r²SCAN run on orthorhombic Ti5Pd (space group Cmmm), uniaxial [100] strain of +3% (remark: without LO-TO splitting) finished: top optical phonon = 263 cm⁻¹
PET-OMat-S (machine-learned potential) run on orthorhombic Sn2Ge5C (space group Cmm2), (100) in-plane biaxial strain of +1.6%, no out-of-plane cell relaxation finished: lowest optical phonon at the zone centre (negative if imaginary) = 54.25 cm⁻¹